Simulation summary

pristine CoSi₂(111) terminated by a complete Si–Co–Si triple layer, Br atom (in Br3Ti; bonded to Ti) of reacted TiBr4 (split into Br3Ti (on Co and Si) and Br (on Co and Si)), surface coverage 0.91 nm⁻²; r2SCAN ΔSCF on r2SCAN+rVV10 geometries (remark: its lab check passed, but had no case like this; other products may be lower); core-level Br 3d5/2 binding energy (from the Fermi level, calibrated to one measured line) 68.04 eV
bare alpha-Al₂O₃ (11̄02), Br atom (bonded to Al of the surface; accepting an H bond from O) of reacted HBr (split into Br (on Al) and H (on O)), surface coverage 0.82 nm⁻²; PBEsol ΔSCF on r2SCAN+rVV10 geometries (remark: its lab check passed, but had no case like this; other products may be lower); core-level Br 3d5/2 binding energy (from the vacuum level of the adsorbate-free surface, calibrated to one measured line) 73.90 eV
adsorbate-free Ru (0001) facet, Br atom (bonded to Si) of intact adsorbed SiBr4, surface coverage 0.99 nm⁻²; PBEsol ΔSCF on r2SCAN+rVV10 geometries (remark: its lab check passed, but had no case like this; at best metastable, as a reacted form is lower; a charge-transfer final state, so the main line may lie higher); core-level Br 3d5/2 binding energy (from the Fermi level, calibrated to one measured line) 69.89 eV
AlN(0001), with three F for every four top Al atoms, Br atom (bonded to H, and to Al of the surface; donating an H bond to F) of intact adsorbed HBr, coverage 1.00 per nm²; HSE06 ΔSCF on r2SCAN+rVV10 geometries (remark: its lab check passed, but had no case like this; the slab has an unscreened polarization field; the slab's own field lowers the top's lines by roughly 0.55 eV against the substrate's; at best metastable, as a reacted form is lower; a bond of the surface opens); core-level Br 3d5/2 binding energy (from the vacuum level of the adsorbate-free surface, calibrated to one measured line) 76.90 eV